Simulation summary

F-43m AlSb host with germanium incorporated at 3.12% of the aluminum lattice positions (5.4×10²⁰ cm⁻³), periodic array of neutral dopants, at the undoped r2SCAN+rVV10 lattice, no spin-orbit coupling by r²SCAN (remark: not checked against measurements) => calculated host bandgap before doping 1.469 eV
InGaZnO₄ (amorphous, quench rate = 270 K/ps), O atom (of a hydroxyl; neighbours Ga at 2.06 Å (which has 5 O), Zn at 2.14 Å (5 O), In at 2.17 Å (6 O); H at 0.964 Å; 0.96 Å from the defect) at interstitial H (charge +1; as a hydroxyl; nearest metals Ga at 2.3 Å, In at 2.5 Å, Ga at 2.5 Å, Zn at 2.6 Å and Ga at 2.7 Å), 1 eV broadening, energy scale calibrated to ZnO's measured peak by LAK with a full core hole on r2SCAN geometries (remark: not checked against measurements; a learned potential made the glass) => X-ray absorption cross-section σ at O K-edge peak 1 of 3 1.61 Mb, peak absorption cross section at the oxygen K edge (2nd peak out of 3) 0.75 Mb, σ_peak (O K-edge XAS, peak 3 of 3) 0.60 Mb
sixth transition state in the aqueous cleavage of the Si-Si bond of SiF3-SiH3 (a cluster model of silicon) by NH2O⁻, 3 further explicit waters, etchant at 1 mol/L, associative path; at this point: H transfer by B3LYP-D4/C-PCM => Si–Si(leaving group) distance 5.340 angstrom, magnitude of the imaginary vibrational frequency 1038 1/cm
hydroxylated α-cristobalite SiO₂(101) (single silanols, 4.9 OH/nm²), Cl atom (in Cl2Hf; bonded to Hf; accepting an H bond from O; one of 2 alike) of the adsorbed product of the step O-HfCl3* + H → O-HfCl2* + HCl (earlier: HfCl4 binds at O-H and loses Cl as HCl), coverage 0.61 per nm² by r2SCAN+rVV10 (remark: the product may have lower forms) => bonded Cl–Hf distance 2.41 angstrom, H···A distance as acceptor A in O–H···A 2.28 angstrom, height above the topmost non-hydrogen atom of the adsorbate-free surface 1.5 angstrom
GaF₃ in amorphous form, ligand transfer F* + SiCl2(CH3)2 → Cl* + SiFCl(CH3)2, which hands Cl to a top Ga atom (originally bonded to 5 F), 1.39 nm² cell by transition-state theory on ωB97M-V//r2SCAN+rVV10 (remark: r2SCAN+rVV10 missed its lab check on barriers; one site of one small amorphous model) => log10 of the rate per vacant site in s⁻¹ for barrier crossing from the gas phase, 1 Torr and 150 °C 3.0, log10 of the rate per vacant site in s⁻¹ for barrier crossing from the gas phase, 1 Torr and 250 °C 2.5, log10 of the rate per vacant site in s⁻¹ for barrier crossing from the gas phase, 1 Torr and 350 °C 2.1, log10 k (k in s⁻¹) at 150 °C, starting from the adsorbed state 8.8, log10 k (k in s⁻¹) at 250 °C, starting from the adsorbed state 9.4, log10 k (k in s⁻¹) at 350 °C, starting from the adsorbed state 9.9
substitutional P at the Se site in a freestanding 2H-WSe₂ monolayer under a tensile biaxial strain of 4% by HSE06 (remark: such sites, shapes and spins missed their lab check) => total spin magnetization for charge state -1 0.0 μ_B, shortest P–W interatomic distance at charge -1 2.46 angstrom, P Bader charge, charge state -1 -0.64 e
diffusion of the pair of substitutional S and a vacancy on Si sites along the (101) twin boundary in C54 TiSi2, with a the shortest axis and c the longest by RPBE (remark: not checked against measurements) => [010] migration barrier 2.06 eV, [1̄01] migration barrier 2.02 eV, lowest-direction migration energy relative to bulk 1.14 eV, migration barrier in the easiest direction minus the bulk's, plus the segregation energy -0.03 eV
V_O–2H complex near the Si₄O₅N₂/Si(001) interface, 0.6 Å into the Si from interface 2 by HISS (remark: one site in one model; one charge is only metastable; a nearby site is lower; a lower state of another sort isn't counted; the same calculation in HSE06 missed its lab check) => energy of the +1/0 charge transition level above the valence-band maximum of silicon -0.82 eV
amorphous InGaZnO_x (In/Ga/Zn molar ratio 3/2/1), O atom (bonded to 1 In, 1 Ga and 1 Zn; 2.96 Å from the defect) at an O vacancy (charge 0; the missing O was bonded to 2 In, 1 Ga and 1 Zn; nearest metals Ga at 1.5 Å, In at 2.1 Å, In at 2.6 Å, Zn at 2.9 Å and Zn at 3.0 Å) by r²SCAN (remark: such values missed their lab check; a learned potential made the glass) => NQCC C_Q for ¹⁷O 4.23 MHz, electric-field-gradient (EFG) asymmetry η 0.30
amorphous Ga-Zn oxide (Ga:Zn = 1:1), hydroxyl's O at interstitial H (charge +1) by r2SCAN with half a core hole (remark: such values missed their lab check; a learned potential made the glass; some sites include a lasting rearrangement of the glass) => shift in the centre of gravity of the O K-edge absorption with respect to the same atom in the absence of the defect, mean across the 9 sites with 1 Ga and 2 Zn bonded neighbours 1.24 eV, shift of the O K-edge absorption centroid relative to the same atom without the defect, mean over the 5 sites bonded to 3 Zn 1.36 eV
the product complex of the gas-phase abstraction TiCl4 + GeH3 → TiCl3 + GeH3Cl, doublet by ωB97X-D3(BJ) => ΔS with respect to the free reactants at 298 K and 1 bar -121.1 J/(mol K), q_Hirshfeld (first reactant fragment) -0.30 e, net spin population on the first reactant fragment 0.99
Si–N bond cleavage in the silicon nitride cluster model Si(OH)F₂-NHSiH₃ by F⁻ with NH₄⁺ in aqueous solution, 3 further explicit waters, etchant at 1 mol/L, its parts already together, associative path by LC-ωPBE-D3(BJ)/SMD//B3LYP-D4 (remark: this method missed its lab check; the change with temperature is unreliable; ωB97M-V's Si-N barriers are far below those from measured etch rates) => log10 of the pseudo-first-order Eyring rate constant per bond in s⁻¹ at 80 °C and 1 mol/L preassociated etchant 6.3
indium phosphide (InP), O-Be pair (O_P–Be_In), charge +2, Cs symmetry, local vibrational mode: the 2nd highest of 8 found about its light atoms by RPBE at r2SCAN's lattice => harmonic frequency calculated in the 64-atom host supercell with one k-point 773 1/cm
Pd migration along the Σ5 (310)[001] symmetric tilt grain boundary in fcc Cu by RPBE (remark: the same calculation in r2SCAN missed its lab check) => Pd_Cu–V_Cu pair migration barrier along [001] 0.81 eV, Pd_Cu–V_Cu pair migration barrier along [13̄0] 0.97 eV, migration energy of the Pd interstitial or interstitialcy along [001] 0.95 eV, migration energy of the Pd interstitial or interstitialcy along [13̄0] 1.03 eV
reaction HCOOH* → HCO* + OH* on Ir(111) precovered with 1.9 (MeCp) per nm², 1.61 nm² cell by rev-vdW-DF2 (remark: this method missed its lab check on clean surfaces' barriers; the clean surface's cell may differ in width) => ΔETS relative to the clean surface (gas-phase reference for both) 0.05 eV
the gas-phase dissociative electron attachment e⁻ + LaH(OEt)2 → La(OEt)2⁻ + H by CCSD(T)//ωB97X-D3(BJ) (remark: not checked against measurements) => thermodynamic threshold (T = 0 K) 1.96 eV
A-type lanthana, N-Hf pair (N_O–Hf_La), charge +1, spin 1/2, on the O site with 6 La at a mean 2.73 Å, about C1 symmetry, nucleus: La with 6 O at 2.36 to 2.71 Å and 1 N at 2.75 Å, 2.75 Å from the atom with the most spin by PBEsol on HSE06 geometries (remark: this charge is never the stable one; the isotropic part lacks core polarization) => ¹³⁹La isotropic hyperfine coupling constant -10.4 MHz, anisotropic ¹³⁹La hyperfine coupling constant b (A∥ = a + 2b) 1.94 MHz
hydroxylated α-Al₂O₃(0001) (15.3 bridging OH nm⁻²), reaction O-H* + WCl6 → O-WCl5* + HCl (first ligand exchange), 1.37 nm² cell by r2SCAN+rVV10 (remark: the saddle covers only a later part of the step) => TS bond length of the new H-Cl bond 1.62 angstrom, TS bond length of the new W-O bond 1.76 angstrom, TS bond length of the scissile O-H bond 1.14 angstrom, TS bond length of the scissile W-Cl bond 3.29 angstrom
polar orthorhombic (Pca21) HfO2 with La on 3.12% of the cation sites and H on 1.56% of the anion sites, stress-free, one quasi-random Hf31LaO63H cell by PBEsol => mean static dielectric constant at fixed strain 22.5, static dielectric tensor component ε11 at fixed strain, with 1 along the long axis a 20.0, constant-strain static dielectric constant, b-axis component 24.7, ε33^S (static, polar axis c) 22.7
zinc-blende SiGe, P-P pair (P_Si–P_Ge), an ordered alloy, charge +1, spin 1/2, about C3v symmetry, nucleus: Si with 4 Ge at 2.39 to 2.40 Å, 3.87 Å from the atom with the most spin, mean of 3 alike by HSE06 (remark: rough, as it's sensitive to the k-mesh; the isotropic part lacks core polarization) => ²⁹Si principal hyperfine coupling constant (smallest in magnitude) -18.5 MHz, intermediate-magnitude principal value of the ²⁹Si hyperfine tensor -19.4 MHz, silicon-29 hyperfine interaction along the principal axis of strongest coupling -24.0 MHz
net reaction W(CH₃)₆(g) + 3H₂(g) = W(s) + 6CH₄(g) by r2SCAN+rVV10//rev-vdW-DF2 (remark: this method missed its lab check, putting depositions too far uphill) => reaction energy without zero-point or thermal corrections -7.50 eV, Gibbs free energy of reaction at 200 °C and 1 bar partial pressure of each gas -8.34 eV, Gibbs free energy of reaction at 300 °C and 1 bar partial pressure of each gas -8.60 eV, Gibbs free energy of reaction at 400 °C and 1 bar partial pressure of each gas -8.84 eV
amorphous In-Ga-Zn oxide (In:Ga:Zn = 2:3:1), In atom (bonded to 6 O at 2.04 to 2.44 Å), defect-free, quenched sample 8 by LAK on r2SCAN geometries (remark: such values missed their lab check, which had only other elements; a learned potential made the glass) => ¹¹⁵In quadrupolar coupling constant C_Q -129 MHz
surface reaction CH₃CH(CH₃)OH* → CH₃C(CH₃)OH* + H* over Rh(111) in the presence of 1.9 adsorbed acac groups per nm², 1.57 nm² cell, acac: acetylacetonate by rev-vdW-DF2 (remark: this method missed its lab check on clean surfaces' barriers; the barrier may be too high, as the path starts above the reactants' lowest state) => activation barrier relative to the adsorbed reactant 1.14 eV
reaction Mo((CH3)3CN)2(N(CH3)2)2* + O* → Mo((CH3)3CN)2(CH3NCH2)(N(CH3)2)* + OH* on Mo(321) precovered with 7.8 O per nm², 1.67 nm² cell by RPBE//rev-vdW-DF2 (remark: the layer rearranges into a higher form than its reference, and a lower one may exist; the clean surface's cell may differ in width; the clean surface's value is doubtful) => ΔETS relative to the clean surface (gas-phase reference for both) 3.15 eV